Simulation summary

* Nb2C (space group P-3m1): r2SCAN ω_p 3.1 eV, Fermi velocity v_F (rms) 0.47 ×10⁶ m/s, N(E_F) for both spins 0.24 per eV per atom, λ_ep 0.21, electron–phonon transport coupling constant λ_tr 0.21, energy below which phonons contribute 50% of the transport coupling constant λ_tr 24 meV
* YHf₂N₃ (space group No. 164): PBEsol+SOC ω_p 6.8 eV, Fermi velocity v_F (rms) 0.93 ×10⁶ m/s, logarithmic average phonon frequency ω_log 31 meV, Allen–Dynes root-mean-square phonon frequency ω_2 42 meV, product λ⟨ω²⟩ of electron-phonon coupling strength and mean-square phonon energy 940 meV², phonon energy at which the cumulative electron-phonon coupling λ(ω) reaches half its total 26 meV
* YNiIn (space group No. 189): r2SCAN ω_p 3.8 eV, Fermi velocity v_F (rms) 0.34 ×10⁶ m/s, logarithmic average phonon frequency ω_log 13 meV, Allen–Dynes root-mean-square phonon frequency ω_2 15 meV, product λ⟨ω²⟩ of electron-phonon coupling strength and mean-square phonon energy 130 meV², phonon energy at which the cumulative electron-phonon coupling λ(ω) reaches half its total 15 meV
* PtSbS (space group No. 198): r2SCAN ω_p 2.6 eV, Fermi velocity v_F (rms) 0.31 ×10⁶ m/s, N(E_F) for both spins 0.54 per eV per atom, λ_ep 0.61, electron–phonon transport coupling constant λ_tr 0.59, energy below which phonons contribute 50% of the transport coupling constant λ_tr 15 meV
* Ti₅P₃ (space group No. 62): PBEsol ω_p 1.8 eV, Fermi velocity v_F (rms) 0.17 ×10⁶ m/s, N(E_F) for both spins 0.61 per eV per atom, λ_ep 0.56, electron–phonon transport coupling constant λ_tr 0.55, energy below which phonons contribute 50% of the transport coupling constant λ_tr 21 meV
* CaIrGe₃ (space group No. 107): r2SCAN ω_p 4.2 eV, Fermi velocity v_F (rms) 0.65 ×10⁶ m/s, N(E_F) for both spins 0.31 per eV per atom, λ_ep 0.49, electron–phonon transport coupling constant λ_tr 0.47, energy below which phonons contribute 50% of the transport coupling constant λ_tr 14 meV
* Ca₂Pt₃Zn (space group No. 166): r2SCAN ω_p 4.0 eV, Fermi velocity v_F (rms) 0.61 ×10⁶ m/s, N(E_F) for both spins 0.29 per eV per atom, λ_ep 0.20, electron–phonon transport coupling constant λ_tr 0.20, energy below which phonons contribute 50% of the transport coupling constant λ_tr 12 meV
* ε-Co (space group No. 213): PBEsol majority-spin plasma energy 4.0 eV, Fermi-level DOS of majority-spin electrons 0.16 per eV per atom, λ_ep for majority-spin carriers 0.07, majority-spin transport electron-phonon coupling constant 0.069, ħω_p (minority spin) 1.2 eV, density of states at the Fermi energy in the minority spin channel 0.65 per eV per atom